Simulation summary

Calculations on Ti4P2IBr (P-6m2, #187) (superlattice with 1/1 periodicity) with PET-OMat-S (machine-learned potential) yield a formation energy of -0.78 eV per atom.

With RPBE, we obtain for Li2Ag3Au3 (P-6m2, #187) (superlattice with 1/1 periodicity) (remark: doubtful: it includes the strain energy of another functional's geometry) a formation energy of -0.22 eV per atom.

Calculations on Ti4CoNiCu2 (P21/m, #11) (superlattice with 2/2 periodicity) with PBEsol (remark: doubtful: it includes the strain energy of another functional's geometry) yield a formation energy of -0.17 eV per atom.

With PBEsol, we obtain for CoPdNi2Ge2Si2 (Pmm2) (1 + 1 superlattice) a formation energy of -0.40 eV per atom.

Calculations on WCo2Al (P4/mmm) with rSCAN (remark: doubtful: it includes the strain energy of another functional's geometry) yield a formation energy of -0.02 eV per atom.

Calculations on a two-dimensional crystal of MoSSe with PBE+D3(BJ) yield a formation energy of -0.73 eV per atom.

With LDA, we obtain for MoGeSi (I4mm, #107) a formation energy of -0.39 eV per atom.

Calculations on SnPbSi2Ge4 (P3m1) (2 + 2 superlattice) with PBEsol yield a formation energy of 0.18 eV per atom.

With MACE-MPA-0 (machine-learned potential), we obtain for V6NiSi (P-4m2, #115) (superlattice with 2/2 periodicity) a formation energy of -0.31 eV per atom.

Calculations on a two-dimensional crystal of vanadium disulfide with PET-OMat-S (machine-learned potential) (remark: doubtful: it includes the strain energy of another functional's geometry) yield a formation energy of -0.89 eV per atom.

Calculations on zirconium nitride (P63/mmc, #194) with MACE-MPA-0 (machine-learned potential) yield a formation energy of -1.69 eV per atom. Measurements on ZrN (Fm-3m) find a formation enthalpy of -355.28 kJ/mol, or -1.8411 eV/atom (298 K).

With PBEsol, we obtain for antiperovskite ZnCCo3 a formation energy of -0.04 eV per atom.